First-principles data

1. ordered Ba0.5Sr0.5Rh2Ge2 (C2/m), (010) slab, 8.4 Å thin film: r²SCAN density of states within about 0.2 eV of the Fermi energy 0.507 states/eV per atom
2. sinoite (Si2N2O), (110) slab, 4.7 Å thin film: LDA surface energy 2.07 J m⁻²
3. TiOBr, Pt substitutional on Ti in a sheet, x_Pt = 12.5%: PBEsol (remark: doubtful: the average over energy may be far from the value at the Fermi level itself, and can even change the other way) density of states within about 0.4 eV of the Fermi energy 0.456 states/eV per atom
4. NbSiC2 (P63mc), (10-10) surface, 13.9 Å film: PBEsol electron work function 4.75 eV